According to rev-vdW-DF2, the dissociation of adsorbed CH3O into adsorbed HCHO and H on Rh(111) has a C-H distance in the transition state (breaking bond) of 1.48 Å, a magnitude of the transition state's imaginary frequency (rigid slab) of 764 cm-1, a net Bader charge on the adsorbate in the transition state of -0.35 e and a zero-point correction to the forward barrier of -0.16 eV. At the rev-vdW-DF2 level, the reaction CH2C(C)CH2* + O* → CH2C(C)CH* + OH* on Ru(0001) shows a C-H distance in the transition state (breaking bond) of 1.49 Å, a H-O distance in the transition state (forming bond) of 1.17 Å, a magnitude of the transition state's imaginary frequency (rigid slab) of 1323 cm-1, a net Bader charge on the adsorbate in the transition state of -1.38 e and a zero-point correction to the forward barrier of -0.16 eV. According to rev-vdW-DF2, cyclo[CCH(O)CHCHCHCH]_ads → cyclo[CCH(O)CCHCHCH]_ads + H_ads at the molybdenum (111) surface has a C-H distance in the transition state (breaking bond) of 1.56 Å, a magnitude of the transition state's imaginary frequency (rigid slab) of 1135 cm-1, a net Bader charge on the adsorbate in the transition state of -2.01 e and a zero-point correction to the forward barrier of -0.14 eV. According to rev-vdW-DF2, the dissociation of adsorbed CH3CHCH2 into adsorbed CH2CHCH2 and H on Ir(111) has a C-H distance in the transition state (breaking bond) of 1.45 Å, a magnitude of the transition state's imaginary frequency (rigid slab) of 746 cm-1, a net Bader charge on the adsorbate in the transition state of 0.07 e and a zero-point correction to the forward barrier of -0.11 eV.